First-principles data

r2SCAN ΔSCF on r2SCAN+rVV10 geometries run on dried amorphous SiO₂ substrate with exposed, strained silicon sites and 1.4 × 10¹⁴ free OH groups per cm², C atom (bonded to 2 H, C and N; one of 3 alike) of intact adsorbed NEt3, 0.69 nm⁻² coverage (remark: not checked against measurements; one small patch, and a learned potential made the glass; the surface is metastable, as it has a lower form) finished: core-level C 1s binding-energy shift (relative to C bonded to 2 H, N and C in gaseous NEt3) = 1.03 eV, initial-state part of the C 1s shift (relative to C bonded to 2 H, N and C in gaseous NEt3) = 1.80 eV, final-state (screening) part of the C 1s shift (relative to C bonded to 2 H, N and C in gaseous NEt3) = -0.77 eV